[r2SCAN ΔSCF on r2SCAN+rVV10 geometries] clean NiAl(110), Se atom (bonded to 2 H, and to Ni of the surface) of intact adsorbed H2Se, at a coverage of 1.08/nm² (remark: not checked against measurements; at best metastable, as a reacted form is lower): Se 3d5/2 BE shift from Se with 2 bonded H neighbors in H2Se vapor (WF of the adsorbate-free surface added) = -1.40 eV, initial-state contribution to ΔCEBE(Se 3d5/2) w.r.t. Se bonded to 2 H in an isolated H2Se molecule, with the work function φ of the adsorbate-free slab added = 2.02 eV, screening contribution to the Se 3d5/2 binding energy shift with respect to Se bound to 2 H in gaseous H2Se, with the work function of the adsorbate-free surface added = -3.42 eV
[HSE06 ΔSCF on r2SCAN+rVV10 geometries] gaseous bis(trimethylsilyl)selenium (Se(SiMe3)2), Se atom (bonded to 2 Si), molecule in isolation (remark: its lab check passed, but lacked some of these elements): EB(Se 3d5/2) − EB(Se 3d5/2 of Se bonded to 2 H in gas-phase H2Se) = -2.57 eV
[PBEsol ΔSCF on r2SCAN+rVV10 geometries] adsorbate-free Ru(0001), Se atom (bonded to 3 Ru of the surface) of reacted H2Se (split into Se (on Ru) and 2 × H (on Ru)), at a coverage of 0.99/nm² (remark: not checked against measurements; other products may be lower): Se 3d5/2 BE shift from Se with 2 bonded H neighbors in H2Se vapor (WF of the adsorbate-free surface added) = -3.23 eV
[r2SCAN ΔSCF on r2SCAN+rVV10 geometries] uncovered (111) face of CoSi2 with a terminal silicon–cobalt–silicon trilayer, Se atom (bonded to 2 H, and to Co of the surface) of intact adsorbed H2Se, at a coverage of 0.91/nm² (remark: not checked against measurements; at best metastable, as a reacted form is lower): Se 3d5/2 BE shift from Se with 2 bonded H neighbors in H2Se vapor (WF of the adsorbate-free surface added) = -1.06 eV, initial-state contribution to ΔCEBE(Se 3d5/2) w.r.t. Se bonded to 2 H in an isolated H2Se molecule, with the work function φ of the adsorbate-free slab added = 2.45 eV, screening contribution to the Se 3d5/2 binding energy shift with respect to Se bound to 2 H in gaseous H2Se, with the work function of the adsorbate-free surface added = -3.51 eV
[PBEsol ΔSCF on r2SCAN+rVV10 geometries] α-cristobalite SiO2(101) with 4.9 single silanols per nm², Se atom (in C6H17HfN2Se; bonded to H and Hf; accepting an H bond from O) of the adsorbed product of the step O-Hf(NEtMe)3* + H2Se → O-Hf(NEtMe)2(SeH)* + HNEtMe (earlier: Hf(NEtMe)4 binds at O-H and loses NEtMe as HNEtMe), coverage 0.61 per nm² (remark: not checked against measurements; the product may have lower forms): EB(Se 3d5/2) − EB(Se 3d5/2 of Se bonded to 2 H in gas-phase H2Se) = -2.49 eV